First-principles data

a mean-field microkinetic model on rev-vdW-DF2 (worse than guessing on published processes) gives thermal ALD of IrAl on Al/Ir-terminated IrAl(110) from Ir(acac)(CO)2, then Al(N(CH3)2)3, then H2 (doses: 10 Pa for 2 s then 100 Pa for 10 s then 100 Pa for 10 s, with 5 s purges, acac: acetylacetonate) (remark: this model missed its lab check; growth from the precursor alone may be false; the model has no sink for the precursor's carbon, so any that stays limits growth; no growth of IrAl, with solid Al2O3 favoured; that may be false, as this functional puts deposition too far uphill) a net number of Al atoms deposited per unit area per cycle at 300 °C of 0.12 atoms/nm² and a net number of Ir atoms deposited per unit area per cycle at 300 °C of 0.12 atoms/nm².
a mean-field microkinetic model on RPBE//rev-vdW-DF2 (worse than guessing on published processes) gives thermal-mode ALD of RhAl, step 1 RhF6, step 2 Al(C2H5)3, on the RhAl(110) growth surface with both Al and Rh in the terminating layer (doses: 10 Pa for 2 s then 100 Pa for 10 s, with 5 s purges) (remark: this model missed its lab check; saturation is unsure, as dense layers rebuild the surface; no growth of RhAl, with solid C favoured; that may be false, as this functional puts deposition too far uphill) a net number of Al atoms deposited per unit area per cycle at 100 °C of 0.00 atoms/nm², a net number of Rh atoms deposited per unit area per cycle at 100 °C of 0.00 atoms/nm², a net number of Al atoms deposited per unit area per cycle at 200 °C of 0.00 atoms/nm², a net number of Rh atoms deposited per unit area per cycle at 200 °C of 0.00 atoms/nm², a net number of Al atoms deposited per unit area per cycle at 300 °C of 0.00 atoms/nm² and a net number of Rh atoms deposited per unit area per cycle at 300 °C of 0.00 atoms/nm².